DFT results

Q: What does r²SCAN+rVV10 give for amorphous Ti-Nb-Ga-Zr-O (cation ratio Ti:Nb:Ga:Zr = 67:17:9:7) (remark: a learned potential made the glass; this method failed its lab check; its conductivities tend to be low)?
A: The κAF at 100 K is 0.493 W/mK, the κAF at 150 K is 0.718 W/mK, the κAF at 200 K is 0.883 W/mK, the κAF at 250 K is 1.00 W/mK, the κAF at 400 K is 1.19 W/mK and the κAF at 500 K is 1.25 W/mK.